Computed values

Q: What does r2SCAN give for an O atom (neighbours Ga at 1.80 Å (which has 3 O), Zn at 1.90 Å (4 O), In at 2.12 Å (5 O); 2.81 Å from the defect) at an O vacancy holding one H (charge +1; as H on metal; the missing O was bonded to 2 Ga and 1 Zn; nearest metals Ga at 1.8 Å, Ga at 1.9 Å, Zn at 2.6 Å, Zn at 3.0 Å and Zn at 3.2 Å) in a-InGaZnO4 at a low density of 5.24 g/cm³ (remark: such values missed their lab check; a learned potential made the glass)?
A: The C_Q(¹⁷O) is -4.35 MHz and the quadrupolar asymmetry parameter η_Q is 0.65.